DFT results

A (010) slab of scandium indium nitride (ScIn2N3) [Immm] (4.6 Å thick layer) was studied in hybrid DFT (HSE06), where its electron affinity equals 3.1 eV.

A (10-10)-oriented film of gallium fluoride (GaF3) (thickness ≈ 7 Å, Br substituted for the outermost F) was studied in hybrid DFT (HSE06), where its electron affinity equals 3.7 eV.